{"compound": "Sc5Si3/Si(001) interface, with Mg segregation", "method": "r2SCAN meta-GGA", "interface energy [J/m²]": 0.80}
{"compound": "ScSe(100) (Fm-3m) deposited on Ba2OTe(001) (P4/nmm)", "method": "r2SCAN+rVV10 with HSE06 band edges", "remark": "this method failed a lab check: a barrier's change between two metals on one substrate", "electron barrier [eV]": 0.70, "hole barrier [eV]": 1.72}